Calculated properties

r2SCAN gives Y3Pt7Ge2 in Cmmm, orthorhombic an imaginary part of the dielectric constant due to interband transitions at 0.5 eV of 50, an imaginary part of the dielectric constant due to interband transitions at 0.75 eV of 39, an imaginary part of the dielectric constant due to interband transitions at 1 eV of 30, an imaginary part of the dielectric constant due to interband transitions at 1.25 eV of 28, an imaginary part of the dielectric constant due to interband transitions at 1.5 eV of 27 and an imaginary part of the dielectric constant due to interband transitions at 2 eV of 20.

r2SCAN gives Au9Zn4 in I4/m an imaginary part of the dielectric constant due to interband transitions at 0.5 eV of 94, an imaginary part of the dielectric constant due to interband transitions at 0.75 eV of 38, an imaginary part of the dielectric constant due to interband transitions at 1 eV of 19, an imaginary part of the dielectric constant due to interband transitions at 1.25 eV of 12, an imaginary part of the dielectric constant due to interband transitions at 1.5 eV of 8.2 and an imaginary part of the dielectric constant due to interband transitions at 2 eV of 7.1.

r2SCAN predicts that BaHg4 in I4/mmm, tetragonal has an imaginary part of the dielectric constant due to interband transitions at 3 eV of 10 and an imaginary part of the dielectric constant due to interband transitions at 5 eV of 2.4.

r²SCAN+rVV10 predicts that La4GaTeSe2 in P2/m, monoclinic has an imaginary part of the dielectric constant due to interband transitions at 0.5 eV of 25, an imaginary part of the dielectric constant due to interband transitions at 0.75 eV of 24, an imaginary part of the dielectric constant due to interband transitions at 1 eV of 19, an imaginary part of the dielectric constant due to interband transitions at 1.25 eV of 14, an imaginary part of the dielectric constant due to interband transitions at 1.5 eV of 9.4 and an imaginary part of the dielectric constant due to interband transitions at 2 eV of 6.4.

r2SCAN predicts that Co2Ni5Ir in Immm, orthorhombic has an imaginary part of the dielectric constant due to interband transitions at 3 eV of 15 and an imaginary part of the dielectric constant due to interband transitions at 5 eV of 5.0.

r2SCAN gives AgAu4Sb in Cmmm, orthorhombic an imaginary part of the dielectric constant due to interband transitions at 3 eV of 9.4 and an imaginary part of the dielectric constant due to interband transitions at 5 eV of 5.6.

r2SCAN predicts that Y2GaAlC in P4/mmm, tetragonal has an imaginary part of the dielectric constant due to interband transitions at 3 eV of 12 and an imaginary part of the dielectric constant due to interband transitions at 5 eV of 5.8.

r2SCAN predicts that La3RuC3 in Cmcm has an imaginary part of the dielectric constant due to interband transitions at 0.5 eV of 41, an imaginary part of the dielectric constant due to interband transitions at 0.75 eV of 22, an imaginary part of the dielectric constant due to interband transitions at 1 eV of 19, an imaginary part of the dielectric constant due to interband transitions at 1.25 eV of 14, an imaginary part of the dielectric constant due to interband transitions at 1.5 eV of 14 and an imaginary part of the dielectric constant due to interband transitions at 2 eV of 11.

r2SCAN gives MgRh6GeAs3 in P-6m2, hexagonal an imaginary part of the dielectric constant due to interband transitions at 3 eV of 16 and an imaginary part of the dielectric constant due to interband transitions at 5 eV of 8.6.

r²SCAN+rVV10 predicts that La2YInN in P4/mmm has an imaginary part of the dielectric constant due to interband transitions at 3 eV of 10 and an imaginary part of the dielectric constant due to interband transitions at 5 eV of 7.6.

r2SCAN predicts that TiTa4B6 in Cmmm has an imaginary part of the dielectric constant due to interband transitions at 3 eV of 14 and an imaginary part of the dielectric constant due to interband transitions at 5 eV of 11.

r2SCAN gives Ca3Pd4Ge4 in Immm an imaginary part of the dielectric constant due to interband transitions at 0.5 eV of 47, an imaginary part of the dielectric constant due to interband transitions at 0.75 eV of 50, an imaginary part of the dielectric constant due to interband transitions at 1 eV of 30, an imaginary part of the dielectric constant due to interband transitions at 1.25 eV of 25, an imaginary part of the dielectric constant due to interband transitions at 1.5 eV of 18 and an imaginary part of the dielectric constant due to interband transitions at 2 eV of 9.1.